{"formula": "BaCaHf2O6", "sg": "P4/mmm", "xc": "r²SCAN", "enthalpy of formation [eV/atom]": -3.7}
{"formula": "Cs3Ag3P2", "sg": "R-3m", "xc": "LDA", "remark": "doubtful: it includes the strain energy of another functional's geometry", "enthalpy of formation [eV/atom]": -0.4}
{"formula": "HfMnIrGe", "sg": "F-43m", "xc": "HSE06", "ν_VRH": 0.288, "aggregate compressional wave velocity VP [km s⁻¹]": 5.088, "speed of sound (shear waves, polycrystal) [km s⁻¹]": 2.775, "Debye temperature from elastic wave velocities [K]": 376.7}
{"formula": "cubic HgTe", "sg": "F-43m", "xc": "HSE06", "remark": "doubtful: it includes the strain energy of another functional's geometry", "relative energy vs. the P63/mmc polymorph [meV/atom]": -177.1}